DFT results

InGaZnO4 in the amorphous state, Zn atom (bonded to 3 O; to 4 O without the defect; 2.16 Å from the defect) at an O vacancy holding one H (charge -1; as H on metal; the missing O was bonded to 1 In, 1 Ga and 1 Zn; nearest metals Ga at 1.4 Å, In at 1.7 Å, Zn at 2.2 Å, Zn at 3.3 Å and In at 3.5 Å) by LAK on r2SCAN geometries (remark: such values missed their lab check; a learned potential made the glass; metals trap two of the electrons, and in HSE06 such forms are almost never as stable as charge +1) => ⁶⁷Zn quadrupole coupling constant (C_Q) 50.9 MHz
α-cristobalite SiO2(101) surface with 4.9 single silanol groups per nm², N atom (in C4H13N2OSn; bonded to 2 C and Sn; one of 2 alike) of the adsorbed product of the step O-Sn(NMe2)3* + H2O → O-Sn(NMe2)2(OH)* + HNMe2 (earlier: Sn(NMe2)4 binds at O-H and loses NMe2 as HNMe2), coverage 0.61 per nm² by r2SCAN+rVV10 (remark: the product may have lower forms) => bond distance R(N–C) 1.46 Å, bond distance R(N–Sn) 2.01 Å, vertical position with respect to the top non-H surface atom prior to adsorption 2.5 Å